* ErZnAsO (P4/nmm, tetragonal): r2SCAN meta-GGA mass density 8.01 g cm⁻³, energy above the convex hull of competing phases -15 meV atom⁻¹
* FePtO4 (I4_1md, tetragonal): r2SCAN+U mass density 8.14 g cm⁻³, energy above the convex hull of competing phases 30 meV atom⁻¹, N(EF) 0.22 per eV per atom
* Pd13Te2 (C2/m): r2SCAN meta-GGA mass density 11.54 g cm⁻³, energy above the convex hull of competing phases 13 meV atom⁻¹, cohesive energy of the solid 4.01 eV/atom, N(EF) 0.72 per eV per atom
* CaIr2Ga2 (P4/nmm): r2SCAN meta-GGA mass density 10.31 g cm⁻³, energy above the convex hull of competing phases -31 meV atom⁻¹, cohesive energy of the solid 5.06 eV/atom, N(EF) 0.32 per eV per atom
* CdZnSi2P4 (I-4, tetragonal): r2SCAN meta-GGA mass density 3.71 g cm⁻³, energy above the convex hull of competing phases 13 meV atom⁻¹, cohesive energy of the solid 3.52 eV/atom
* K3Sr (Pm-3m): r2SCAN meta-GGA mass density 1.21 g cm⁻³, energy above the convex hull of competing phases 117 meV atom⁻¹, N(EF) 0.97 per eV per atom
* LaGaOSe2 (Pca2_1, orthorhombic): r2SCAN meta-GGA mass density 5.76 g cm⁻³, energy above the convex hull of competing phases -12 meV atom⁻¹, cohesive energy of the solid 4.99 eV/atom
* Ti3SiO (Cmcm, orthorhombic): r2SCAN meta-GGA mass density 4.81 g cm⁻³, energy above the convex hull of competing phases -15 meV atom⁻¹, cohesive energy of the solid 5.90 eV/atom, N(EF) 0.38 per eV per atom
* Sr3Ti5O12 (Ia-3d, cubic): r2SCAN+U mass density 4.29 g cm⁻³, energy above the convex hull of competing phases 31 meV atom⁻¹
* CaRh3Ge7 (R-3c): r2SCAN+rVV10 mass density 7.76 g cm⁻³, energy above the convex hull of competing phases 12 meV atom⁻¹, cohesive energy of the solid 4.85 eV/atom, N(EF) 0.24 per eV per atom
* MgBeSe2 (I-42d, tetragonal): r2SCAN meta-GGA mass density 3.72 g cm⁻³, energy above the convex hull of competing phases 44 meV atom⁻¹, cohesive energy of the solid 3.80 eV/atom
* Sc10As3Te3 (P-62m, hexagonal): r2SCAN meta-GGA mass density 5.22 g cm⁻³, energy above the convex hull of competing phases 109 meV atom⁻¹, cohesive energy of the solid 4.53 eV/atom, N(EF) 0.49 per eV per atom
* sillenite-type bismuth silicon oxide: r2SCAN+rVV10 mass density 9.29 g cm⁻³, energy above the convex hull of competing phases -17 meV atom⁻¹, cohesive energy of the solid 4.33 eV/atom [measured: density = 9.2 g/cm³ (sillenite)]
* Y3AsSe2 (C2/m, monoclinic): r2SCAN meta-GGA mass density 5.71 g cm⁻³, energy above the convex hull of competing phases -2 meV atom⁻¹, cohesive energy of the solid 5.39 eV/atom, N(EF) 0.38 per eV per atom
* Mg2Ge3O8 (P4_332, cubic), spin-unpolarized: r2SCAN meta-GGA mass density 4.67 g cm⁻³, cohesive energy of the solid 5.09 eV/atom
* Cu2CdSiTeSe3 (Cm, monoclinic): r2SCAN+rVV10 mass density 5.61 g cm⁻³, energy above the convex hull of competing phases 18 meV atom⁻¹, cohesive energy of the solid 3.51 eV/atom